Simulation summary

With r2SCAN+rVV10, we obtain for H$_{2}$O$_{2}$ adsorbate on bixbyite Y$_{2}$O$_{3}$(111) bearing 3.1 bridging F per nm² from fluorination (undissociated, 0.52 molecules/nm²) (remark: at best metastable, as a reacted form is lower in r2SCAN+rVV10) a shortest bond from adsorbate O to surface Y of 2.43 Å, a shortest hydrogen bond (O-H···F, from the adsorbate's H to the acceptor) of 1.65 Å, a largest change in O-H bond length on adsorption of 0.045 Å and a largest change in O-O bond length on adsorption of 0.010 Å.
With r2SCAN+rVV10//rev-vdW-DF2, we obtain for the reaction SiH3N(CH3)2* → N(CH3)2* + SiH3* on Si-terminated MnP-type RhSi(011) (axes b < a < c) precovered with 10.1 F per nm² (cell cross-section 1.58 nm^2) (remark: the same calculation in rev-vdW-DF2 missed its lab check on clean surfaces' barriers; the layer has a lower arrangement that the search missed; the barrier may be far too high, as the path may not begin at the reactant's lowest pose; the surface itself rearranges; counts from the reactant's rearranged layer; the top may be too high, as its layer is in a higher form than the reactant's; may include a further rebuilding of the surface; only an estimate, as no saddle converged; it binds differently on the clean surface; further bonds break past the saddle) an energy of the transition state less that on the clean surface, both relative to the gas of 0.41 eV.